Calculated properties

1. MoS2, 2D form, two layers, turned 180°, S over S: PBE+D3(BJ) ionization energy 5.7 eV
2. Sc2SeTe2, 2D form, two layers, turned 180°, Te over Se: DFT-LDA (remark: doubtful) ionization energy 5.6 eV
3. CdI2, sheet, two layers, parallel, I over I: PBE+D3(BJ) ionization energy 6.2 eV
4. HfS2, 2D form, two layers, turned 180°, S over S: PBE+D3(BJ) ionization energy 6.3 eV
5. GeSb2Te4, 2D form, two layers, turned 180°, Te over a deeper Te: HSE (remark: doubtful: the step to a band edge, which was taken from another method's bands, may not hold here) ionization energy 4.2 eV
6. SnSSe, 2D form, two layers, turned 180°, S over Se: PBE+D3(BJ) (remark: doubtful) ionization energy 5.6 eV
7. Bi2Se2Te, 2D form, two layers, turned 180°, Se over Bi: DFT-LDA ionization energy 5.7 eV
8. Zn2PBr, sheet: HSE (remark: doubtful) ionization energy 4.8 eV